Calculated properties

| Crystal | Space group | Case | Functional | Remark | Result |
|---|---|---|---|---|---|
| MoTiAgO6 | P1 | - | r2SCAN and HSE06 | signs depend on the cell's orientation | piezo constant e31 -0.21 C/m²; piezo constant e32 0.06 C/m²; piezo constant e33 -0.40 C/m²; piezo constant e34 -0.20 C/m²; piezo constant e35 -0.29 C/m²; piezo constant e36 0.45 C/m² |
| π-ErBO3 | - | - | DFT (r2SCAN) | - | vibrational frequency with the highest IR intensity 1019 cm-1; integrated IR intensity (strongest peak) 1209 km/mol; infrared intensity sum 4482 km/mol; frequency of the highest polar LO mode 1212 cm-1 |
| CdInAsS | R3m | - | r2SCAN+rVV10 | - | energy above hull (E_hull) 20 meV atom⁻¹; E_coh per atom 3.08 eV per atom; density ρ 5.20 g/cm^3 |
| Al5Mn2Hf | I4/mmm | - | DFT-PBEsol | - | ρ(300 K) 23.0 μΩ cm |
| HfSc2MgO6 | R3 | - | DFT (r2SCAN) | - | elastic stiffness constant C15 -6.0 GPa |
| LaAlP2O8 | P-3 | at T = 600 K | DFT (r2SCAN) | - | a-axis phonon thermal conductivity κph 2.2 W/m·K; lattice thermal conductivity along the b axis 2.2 W/m·K; c-axis lattice thermal conductivity 1.5 W/m·K |
| Cd4Te3Se | Pmm2 | - | r2SCAN+rVV10 and r2SCAN | - | highest longitudinal piezoelectric constant e 0.14 C/m²; maximum longitudinal piezoelectric strain constant 3.4 pC/N; largest piezoelectric shear constant d 6.0 pC/N; magnitude of the hydrostatic piezoelectric coefficient dh 0.1 pC/N; largest longitudinal piezoelectric voltage constant 36.4 mV m/N; largest electromechanical coupling k_t² 0.3 % |
| shortite Na2Ca2C3O9 | - | n-type carriers | HSE06 + SOC | - | S (900 K, doping 1e+18 cm⁻³) -596 uV/K; S (900 K, doping 1e+19 cm⁻³) -399 uV/K; S (900 K, doping 1e+20 cm⁻³) -209 uV/K; S (900 K, doping 1e+21 cm⁻³) -62 uV/K |